Calculated properties

Within r²SCAN+rVV10, the etch step (*CH2)2(*O)SiF + H(g) → (*CH2)(*O)SiHF + *CH2• (H• breaking the Si-C back bond, from the Si side; CH2 in place of two of the site's O neighbours) on hydroxylated α-cristobalite SiO<sub>2</sub>(101) with 4.9 single silanols per nm² (1.63 nm² surface cell) is found to have a length of the newly formed Si-H bond in the product of 1.47 Å.

Within PBE0-D3(BJ), the gas-phase reaction InMe2(NiPr2) → InHMe2 + iPrN=CMe2 (remark: not checked against measurements) is found to have a ΔH‡ (298 K), one step of 115.7 kJ mol⁻¹ and an entropy change from reactants to transition state at 298 K and 1 bar, one step of -14 J/(mol K).

gaseous SiCl(OEt) (name: chloro(ethoxo)silicon) was studied in r²SCAN-D4//ωB97X-D3(BJ) (remark: not checked against measurements), where its vertical IE equals 9.36 eV, its adiabatic ionization energy (AIE) equals 8.68 eV, its electron affinity (adiabatic) equals 0.60 eV and its negative-ion vertical detachment energy equals 1.05 eV.

the splitting of surface-bound CH<sub>2</sub>CH into surface-bound CH<sub>2</sub>C and one hydrogen adatom on the (001) face of beta-Mo<sub>2</sub>N terminated by molybdenum and nitrogen was studied in harmonic transition-state theory on RPBE//rev-vdW-DF2, where its log10 of the forward rate constant in s⁻¹ at 200 °C equals 13.0, its log10 of the forward rate constant in s⁻¹ at 300 °C equals 13.1, its log10 of the forward rate constant in s⁻¹ at 400 °C equals 13.1 and its log10 k<sub>b</sub> (s⁻¹ per site, unit coverages) at 300 °C equals 7.0.

Ru solute in Mo (molybdenum) [Im-3m, #229] was studied in PBEsol on r²SCAN geometries (remark: the same calculation in r2SCAN missed its lab check on differences between solutes), where its equilibrium activation energy for diffusion by the vacancy mechanism, relative to its most stable site equals 3.73 eV.

The reaction N-H* + MoCl5 → N-MoCl4* + HCl at a full inhibitor layer of methanesulfonic acid (bound by MeSO3H + NH2* → CH3SO3* + NH3; 3.4 per nm²), less one molecule per cell, on amorphous Si<sub>3</sub>N<sub>4</sub> with surface densities of 4.3 NH<sub>2</sub> and 4.3 NH per nm² (1.16 nm² supercell) was studied in optB88-vdW//r²SCAN+rVV10 (remark: not checked against measurements; its edge-sharing tetrahedra may be unusually reactive; one patch of a glass that a learned potential made; the slab has a lower form), where its TS energy relative to separated reactants equals -0.41 eV, its activation energy E<sub>a</sub> referenced to the adsorbed state equals 0.77 eV, its ΔE<sub>TS</sub>, inhibited minus uninhibited surface, each at its best site equals 0.61 eV, its adsorbed-product state energy with respect to the isolated reactants equals -0.78 eV and its overall reaction energy, separated reactants to separated products equals 0.31 eV.

Within PBEsol, polar orthorhombic (Pca21) ZrO2 with Gd on 6.25% of the cation sites and compensating vacancies on 1.56% of the O sites ((111) film at -1% biaxial strain, one quasi-random Zr30Gd2O63 cell, uniform polarization reversal with oxygen crossing the cation planes, through Pbcm) (remark: not checked against measurements) is found to have a polarisation switching barrier of 144.3 meV per formula unit, an energy of the polarization-reversed state with respect to the starting state, for a fixed dopant arrangement of 22.1 meV per formula unit and a c-axis spontaneous polarization, half the polarization change on switching of 66.8 μC cm⁻².

cubic (B1) AlN with 2.08% cation-site Zn and 2.08% anion-site O substitution (fully relaxed, single Al<sub>47</sub>ZnN<sub>47</sub>O SQS) was studied in r²SCAN (remark: the same calculation in r2SCAN+rVV10 missed its lab check), where its relative energy (wurtzite phase = 0) equals 351.5 meV per formula unit.

Within optB88-vdW//rev-vdW-DF2, SiClCH2CHCH2 adsorbed on the Ni/Si termination of NiSi(111) (remark: the same calculation in rev-vdW-DF2 missed its lab check; the surface itself rearranges) is found to have a formation energy relative to CH<sub>4</sub>(g), SiH<sub>4</sub>(g), HCl(g) and H<sub>2</sub>(g) of 0.06 eV.

Sr-doped tetragonal (P42/nmc) HfO<sub>2</sub> with Sr on 6.25% of cation sites and compensating vacancies on 3.12% of O sites (polar-phase (111) in-plane lattice, ε<sub>∥</sub> = +2%, this phase in its lowest-energy epitaxial orientation, single quasirandom Hf<sub>30</sub>Sr<sub>2</sub>O<sub>62</sub> supercell) was studied in LDA (remark: the same calculation in r2SCAN+rVV10 missed its lab check; the tetragonal cell is distorted, and is tetragonal only on average), where its orientationally averaged static dielectric constant, clamped cell equals 29.3, its static κ normal to the film at fixed strain, fourfold axis about 55° off the film normal equals 22.5, its smallest principal value of ε<sub>r</sub>^S (static) equals 21.7, its median principal value of the static relative permittivity tensor, constant strain equals 28.0 and its maximum principal value of the clamped static dielectric tensor (constant strain) equals 38.0.

Within DLPNO-CCSD(T)/CBS//B3LYP-D4 plus ωB97M-V/SMD solvation with no outer waters and a literature proton hydration energy, C<sub>4</sub>H<sub>3</sub>O<sub>4</sub>⁻ = C<sub>4</sub>H<sub>2</sub>O<sub>4</sub>²⁻ + H⁺ in water (ligand, in any protonation state: maleate) (remark: the same calculation in ωB97M-V/SMD missed its lab check; the method's mean absolute error on like measurements is 3.2 log units) is found to have a negative base-10 logarithm of the acid dissociation constant at 25 °C of 8.8.

Within HSE06, a regular O atom near the interface of amorphous HfO2 on amorphous InGa3Zn2O8 (4.0 Å into the amorphous InGa3Zn2O8 from interface 2, total charge +1, reaction: O-H → H on another O, sought towards the channel's middle) (remark: one path at one site in one model; the products have a lower arrangement; not checked against measurements) is found to have an activation energy of the reverse reaction of 0.21 eV and an energy difference between final and initial states, E<sub>f</sub> − E<sub>i</sub> of 0.95 eV.

Within a collision-limit estimate on CCSD(T)//PBE0-D3(BJ), the gas-phase reaction FeCpH(CO)2 → FeH(CO)2 + Cp (remark: not checked against measurements; a ground state's spin is unsure; a large T1 diagnostic) is found to have an upper-bound log10 k(p→∞) at 200 °C, with k in s⁻¹ of -31.2, an upper-bound log10 k(p→∞) at 300 °C, with k in s⁻¹ of -21.7 and an upper-bound log10 k(p→∞) at 400 °C, with k in s⁻¹ of -15.1.

CH2NH adsorbed on Si-terminated MnP-type RhSi(011) (axes b < a < c) was studied in optB88-vdW//rev-vdW-DF2 (remark: the same calculation in rev-vdW-DF2 missed its lab check on binding energies), where its free energy of adsorption with harmonic vibrational contributions at 200 °C and 10 Pa equals -0.11 eV, its free energy of adsorption with harmonic vibrational contributions at 300 °C and 10 Pa equals 0.17 eV and its free energy of adsorption with harmonic vibrational contributions at 400 °C and 10 Pa equals 0.44 eV.

the gas-phase reaction Ga(guan)3 → Ga(guan)2 + guan (guan: N,N'-diisopropyl-2-dimethylamidoguanidinato) was studied in a collision-limit estimate on ωB97M-V//PBE0-D3(BJ) (remark: not checked against measurements), where its upper-bound log10 k(p→∞) at 200 °C, with k in s⁻¹ equals -15.1, its upper-bound log10 k(p→∞) at 300 °C, with k in s⁻¹ equals -8.5 and its upper-bound log10 k(p→∞) at 400 °C, with k in s⁻¹ equals -3.9.

Within HSE06 on r²SCAN geometries, a Zn atom (bonded to 4 O; 3.04 Å from the defect) at an O vacancy (charge 0; the missing O was bonded to 1 In and 3 Zn; nearest metals Zn at 1.7 Å, In at 1.9 Å, Zn at 1.9 Å, Zn at 2.2 Å and Zn at 3.0 Å) in amorphous In-Zn oxide (In:Zn = 1:3) (remark: such values missed their lab check; a learned potential made the glass; it may ionize in a larger cell; the sign means little, as η is near 1) is found to have a ⁶⁷Zn NMR quadrupolar coupling parameter C_Q of -18.3 MHz.

Within r²SCAN+rVV10//rev-vdW-DF2, atomic H adsorbed on Ru(0001) precovered with 1.3 cymene per nm² (1.59 nm² cell, cymene: p-cymene) (remark: the same calculation in rev-vdW-DF2 missed its lab check on clean surfaces) is found to have an E<sub>f</sub> [reference species: H<sub>2</sub>(g)] of -0.73 eV.

Within r²SCAN+rVV10//rev-vdW-DF2, the reaction NH* → H* + N* on Rh(111) precovered with 6.0 NH per nm² (1.01 nm² cell) (remark: the same calculation in rev-vdW-DF2 missed its lab check on clean surfaces' barriers; the layer rearranges into a higher form than its reference, and a lower one may exist; the slab's lower magnetic state isn't used) is found to have an activation barrier relative to the adsorbed reactant of 1.19 eV, a reverse activation energy relative to the separately adsorbed products of 1.17 eV and a transition-state energy relative to that on the clean surface, both referenced to the gas phase of 0.69 eV.

the gas-phase reaction MoF6 → MoF5 + F was studied in PBE0-D3(BJ), where its reaction enthalpy at 298 K equals 352.1 kJ mol⁻¹ and its ΔrS at 298 K, 1 bar equals 172 J/(mol K).

the H⁻ + SnI<sub>3</sub>⁺ ion-pair channel of gas-phase SnHI<sub>3</sub> under electron impact was studied in ωB97M-V//ωB97X-D3(BJ) (remark: not checked against measurements), where its E<sub>th</sub> (thermochemical, 0 K) equals 9.67 eV.

Within r²SCAN, H_i defect in amorphous In-Ga-Zn oxide, cation ratio In:Ga:Zn = 1:1:2 (-1 charge, hydroxyl H on an O linked to Zn at 2.10, 2.13 Å and In at 2.19 Å, next O at 1.8 Å from H) (remark: a learned potential made the glass; this method's wavenumbers just missed their lab check) is found to have a harmonic O–H stretch wavenumber of 3255 cm-1, a d(O–H) of 0.989 Å and a Q<sub>B</sub>(H) of 0.62 e.

the reaction Ru(chd)(CO)3(g) + SiCl4(g) + H2(g) → RuSi(s) + C6H6(g) + 3 CO(g) + 4 HCl(g) (chd: 1,3-cyclohexadiene) was studied in optB88-vdW//rev-vdW-DF2 (remark: this method missed its lab check, putting depositions too far uphill), where its ΔE<sub>el</sub> for the reaction equals 4.59 eV, its reaction free energy at 200 °C with each gas at 1 bar equals 0.75 eV, its reaction free energy at 300 °C with each gas at 1 bar equals 0.03 eV and its reaction free energy at 400 °C with each gas at 1 bar equals -0.68 eV.

Within r²SCAN-D4//ωB97X-D3(BJ), the reactant complex of the gas-phase reaction Ru(tmm)(CO)2 + Si(OOH)(OSiH3)3 → RuH(OOSi(OSiH3)3)(tmm)(CO)2 (singlet; second reactant: a molecular model of a hydroperoxide; surface modeled: silica; tmm: trimethylenemethane) (remark: not checked against measurements) is found to have a H − H(separated reactants) at 298 K of -138.1 kJ mol⁻¹.

Within rev-vdW-DF2, Ru-doped W(110) (one substitutional dopant, site 4.4 Å below the surface) (remark: this method missed its lab check on pure metals) is found to have a ΔE<sub>sub</sub> (Ru from Ru(s), W to W(s)) of 0.78 eV.

Within rev-vdW-DF2//r²SCAN+rVV10, the reaction Mo(C6H6)2 → Mo(C6H6)* + C6H6 on Si(100) (2×1) reconstructed surface with every dimer atom capped by one H (1.18 nm² supercell) (remark: r2SCAN+rVV10 missed its lab check on barriers; a lower path may exist; a structure isn't fully relaxed; other bonds change too; the saddle covers only part of the step) is found to have a TS energy relative to separated reactants of 1.01 eV.

Within r²SCAN + spin-orbit coupling + Boltzmann transport with a constant mean free path, Zr5RuSb3 [P63/mcm] (r2SCAN structure) (remark: the same calculation in r2SCAN missed its lab check; the mean Hall coefficient's sign depends on the scattering that is assumed) is found to have an ordinary R<sub>H</sub> (B ∥ a, B → 0, 295 K) of 3.06 ×10⁻¹⁰ m³/C, an ordinary Hall coefficient R<sub>0</sub> in the low-field limit (T = 295 K, H ∥ c, negative for electrons) of -3.93 ×10⁻¹⁰ m³/C and a directional mean of the ordinary Hall coefficient for ω<sub>cτ</sub> ≪ 1 at 295 K (R<sub>H</sub> < 0 for electrons) of 0.732 ×10⁻¹⁰ m³/C.

Within harmonic transition-state theory on r²SCAN+rVV10//rev-vdW-DF2, the reaction Ti(N(CH3)2)(NH3)(Cp)* → Ti(HN(CH3)2)(NH2)(Cp)* on N/Ti-terminated TiN(100) (remark: the same calculation in rev-vdW-DF2 missed its lab check on barriers; further bonds break past the saddle) is found to have a log10 of the forward rate constant in s⁻¹ at 200 °C of 2.7, a log10 of the forward rate constant in s⁻¹ at 300 °C of 4.3, a log10 of the forward rate constant in s⁻¹ at 400 °C of 5.5 and a log10(k<sub>rev</sub>/s⁻¹) at 300 °C of 4.6.

Within LAK on r²SCAN geometries, an O atom (bonded to 3 In and 1 Zn at 2.08 to 2.22 Å) in In-Ga-Zn oxide (amorphous, 4:1:1 metal atomic ratio) (pristine structure from quench run 3) (remark: such values missed their lab check; a learned potential made the glass) is found to have a ¹⁷O C_Q of -2.56 MHz.

Within RPBE + Boltzmann transport with electron-phonon scattering, L12 Pt<sub>3</sub>Ag (remark: the same calculation in r2SCAN missed its lab check) is found to have a resistivity due to electron-phonon scattering at 295 K of 9.90 uOhm cm and a λ<sub>mfp</sub> at 295 K, from ρλ/ρ<sub>e</sub>-ph of 7.14 nm.

Within r²SCAN, Be on Ge's site in GeSi3 [P-4m2] (an ordered alloy) (remark: may be far off, from a poor partition) is found to have a Bader charge on Be for defect charge state q = -2 of 1.48 e.

substitutional defect O_S in an unsupported 1T-SnS<sub>2</sub> sheet one monolayer thick was studied in r²SCAN+rVV10 (remark: such values missed their lab check), where its (+2/0) level relative to the valence band maximum equals -0.44 eV, its (+2/0) level's depth below the conduction band minimum equals 2.39 eV and its ε(+2/0) vs. vacuum equals -7.55 eV.

the gas-phase dissociation FeCp(SiH3)(CO) → FeCp(SiH3) + CO was studied in B2GP-PLYP-D3(BJ)//ωB97X-D3(BJ) (remark: not checked against measurements; spin-contaminated), where its bond dissociation energy at 0 K equals 1.43 eV.